[r2SCAN with half a core hole] a-InGaZnO4 at a low density of 4.75 g/cm³, O atom (neighbours Ga at 1.86 Å (which has 4 O), Zn at 1.92 Å (3 O), In at 2.21 Å (5 O)), defect-free, quenched sample 8, 1 eV broadening, energy scale calibrated to ZnO's measured peak (remark: such values missed their lab check; a learned potential made the glass): O K-edge NEXAFS peak position (5th of 5) = 546.5 eV